First-principles data

| compound | space group | system | method | remark | result |
|---|---|---|---|---|---|
| amorphous ZrO2 between TiN(001) electrodes | - | model's 21 Zr atoms bonded to seven O in the amorphous ZrO2 in a stack | PBEsol on r²SCAN geometries | atoms' shifts narrowly missed their lab check; one small model of the interface; the stack has a lower, rebuilt form; the shift's zero is unsure by a few tenths of an eV | mean zirconium 3d core-level binding-energy shift (initial state) from the average over the amorphous ZrO₂ region 3 to 5.5 Å from the metal 0.22 eV; minimum initial-state Zr 3d binding energy minus the mean value in the amorphous ZrO₂ layer 3–5.5 Å from the metal -0.19 eV; maximum initial-state contribution to the Zr 3d binding-energy shift, measured from the mean line 3 to 5.5 Å into the amorphous ZrO₂ from the metal 0.91 eV |
| ordered Ga₀.₁₂₅Al₀.₈₇₅N | #8 | point defect W_Ga, ordered alloy | HSE06 | - | closest tungsten–nitrogen distance, charge state 0 2.00 Å; magnitude of the W displacement from its lattice site for defect charge 0 0.21 Å; closest tungsten–nitrogen distance, charge state -1 2.04 Å; magnitude of the W displacement from its lattice site for defect charge -1 0.53 Å; closest tungsten–nitrogen distance, charge state -2 2.10 Å; magnitude of the W displacement from its lattice site for defect charge -2 0.25 Å |
| gaseous Si(CH2SiMe3)F3 | - | name: trifluoro(trimethylsilylmethyl)silane | r²SCAN-D4//ωB97X-D3(BJ) | not checked against measurements | VIE 10.20 eV; adiabatic ionization energy (AIE) 9.37 eV |
| Mo | #229 | phosphorus on the molybdenum sublattice at the γus configuration for (110) slip by 1/2[11̄1] | r²SCAN | - | phosphorus Bader net charge at the nearest site to the fault plane -1.06 e; shortest interatomic distance from P at the site adjacent to the fault plane (closest site) 2.597 Å; QTAIM charge of P at a site remote from the fault -1.04 e; nearest-neighbor distance of P far from the fault 2.713 Å; defect relaxation volume away from the fault, in the bulk-like region -4.3 Å³ |
| bare silicon (001) surface with a 2×1 reconstruction | - | band of the antisymmetric Ge-H stretch of GeH3 bonded to Ge (2 modes per cell) at the reacting site after the step GeH4(g) → GeH3* + H* (at neighbouring atoms of two dimers in one row (bare Si and bare Ge)), 2.4 nm² supercell | r²SCAN+rVV10 | not checked against measurements; this method's intensities are noisy on Si and Ge, and weak ones by twofold or more; the product may have lower forms | infrared band strength per cell for out-of-plane polarisation 10 km/mol |
| InGaZnO₄ in a low-density amorphous state at 5.53 g/cm³ | - | O atom (bonded to 1 In and 2 Ga; 3.51 Å from the defect) at an O vacancy (charge +2; the missing O was bonded to 2 In and 2 Ga; nearest metals In at 2.3 Å, Ga at 2.5 Å, In at 2.6 Å, Ga at 3.0 Å and Ga at 3.3 Å) | r²SCAN | such values missed their lab check; a learned potential made the glass | nuclear quadrupole coupling constant C_Q of ¹⁷O 5.63 MHz; electric field gradient asymmetry parameter 0.69 |
| one Rh atom on free-standing monolayer h-BN with a six-atom hole (one ring) whose 6 rim atoms each carry one H | - | - | rev-vdW-DF2 on r²SCAN+rVV10 geometries | not checked against measurements; leaving the opening costs more | penetration barrier through the sheet from the most stable site 0.82 eV |
| gaseous Mo(SiH3)F5 | - | name: pentafluoro(silyl)molybdenum | ωB97X-D3(BJ) | - | largest F–Mo–Si bond angle 126 degrees |